Formula	Case	Method	Remark	²⁹Si Fermi contact term [MHz]	b(²⁹Si) (A∥ = a + 2b) [MHz]
Si	Au at a substitutional site neighboring Sn at a substitutional site, charge +1, spin 1, about C3v symmetry, nucleus: Si with 4 Si at 2.36 to 2.37 Å, 5.73 Å from the atom with the most spin, mean of 3 alike	DD-PBE0 on HSE06 geometries	the ground state is unsure; the isotropic part lacks core polarization	-5.18	-1.62